Calculated properties

crystal  space group  system  method  remark  result
ScZrPd6  No. 123  hafnium on the zirconium site, 1 out of 4  OFR2  doubtful  density of states within about 0.4 eV of the Fermi level 0.367 states/eV per atom
RbUCuS3  Cmcm  -  DFT-r2SCAN  -  density of states within about 0.4 eV of the Fermi level 0.323 states/eV per atom; spin polarisation near the Fermi level 99.99 %; largest spin moment on one atom 1.934 μB